Simulation summary

Formula	Space group	Theory	Remark	Formation energy referenced to the Pm phases of AuPS2 and AuPSe2 [meV/atom]
AuPSeS	P1, no. 1	r2SCAN+D4	doubtful: it includes the strain energy of another functional's geometry	0.887